DFT results

intermetallic Au6SnBi [Pmm2]; DFT-r2SCAN; V_zz at the Sn nucleus: -9.17 ×10²¹ V/m²; EFG asymmetry parameter η at the Sn site: 0.16; V_zz at the Bi nucleus: -19.9 ×10²¹ V/m²; EFG asymmetry parameter η at the Bi site: 0.73; absolute value of the nuclear quadrupole coupling constant of bismuth: 203 MHz; highest NQR transition frequency for Bi: 32.4 MHz
BiGa2IrO8 (bismuth gallium iridium oxide) [Cmmm]; DFT-r2SCAN; V_zz at the Bi nucleus: 34.6 ×10²¹ V/m²; EFG asymmetry parameter η at the Bi site: 0.54; absolute value of the nuclear quadrupole coupling constant of bismuth: 353 MHz; highest NQR transition frequency for Bi: 57.5 MHz; V_zz at the Ga nucleus: -2.63 ×10²¹ V/m²; EFG asymmetry parameter η at the Ga site: 0.93
La6Al2CO [Fm-3m]; DFT-r2SCAN; V_zz at the O nucleus: 0.00 ×10²¹ V/m²
Nd3AgSiS7 [P6_3]; DFT-r2SCAN; V_zz at the Ag nucleus: 16.9 ×10²¹ V/m²; EFG asymmetry parameter η at the Ag site: 0.00; V_zz at the Si nucleus: -1.05 ×10²¹ V/m²; EFG asymmetry parameter η at the Si site: 0.00
Cs4InBr7 [C2]; r2SCAN+rVV10; V_zz at the In nucleus: 9.47 ×10²¹ V/m²; EFG asymmetry parameter η at the In site: 0.56; absolute value of the nuclear quadrupole coupling constant of indium: 177 MHz; highest NQR transition frequency for In: 28.7 MHz
intermetallic Ni6CuAl [P4/mmm]; DFT-r2SCAN; V_zz at the Cu nucleus: -0.44 ×10²¹ V/m²; EFG asymmetry parameter η at the Cu site: 0.00; absolute value of the nuclear quadrupole coupling constant of copper: 2.32 MHz; highest NQR transition frequency for Cu: 1.16 MHz; V_zz at the Al nucleus: -0.22 ×10²¹ V/m²; EFG asymmetry parameter η at the Al site: 0.00
Na2BiInBr6 (sodium bismuth indium bromide) [R3]; r2SCAN+rVV10; V_zz at the Bi nucleus: -0.41 ×10²¹ V/m²; EFG asymmetry parameter η at the Bi site: 0.00; absolute value of the nuclear quadrupole coupling constant of bismuth: 4.19 MHz; highest NQR transition frequency for Bi: 0.699 MHz; V_zz at the In nucleus: 1.41 ×10²¹ V/m²; EFG asymmetry parameter η at the In site: 0.00
Ba3SrTi4O12 (barium strontium titanium oxide) [I4mm]; DFT-r2SCAN; V_zz at the Sr nucleus: 0.36 ×10²¹ V/m²; EFG asymmetry parameter η at the Sr site: 0.00; absolute value of the nuclear quadrupole coupling constant of strontium: 2.67 MHz; highest NQR transition frequency for Sr: 0.445 MHz; V_zz at the Ti nucleus: 1.55 ×10²¹ V/m²; EFG asymmetry parameter η at the Ti site: 0.24